Simulation summary

monoclinic hafnium(IV) oxide in P2_1/c, #14, point defect Ru_{i}, net spin 2 μB at charge +2 and 1 μB at charge +1; r2SCAN (remark: the spin is unsure); ΔQ (+2/+1) 1.75 amu^½ Å; maximum ionic displacement between the +2 and +1 charge states 0.08 angstrom